{"formula": "ordered Ba₀.₅Sr₀.₅FeO₃", "sg": "Fm3̄m, No. 225", "xc": "HSE06", "ΔE_mix vs. Pm3̄m BaFeO₃ and Pm3̄m SrFeO₃ [meV per atom]": 9.433, "ν (Hill average)": 0.239, "aggregate compressional wave velocity VP [km/s]": 6.960, "transverse acoustic velocity vT in polycrystalline form [km/s]": 4.076, "elastic Debye temperature θD [K]": 591.5}